DFT results

According to GGA-PBE, W2Mo2STe7 (Pm) has a calculated minimum vertical band gap of 0.755 eV.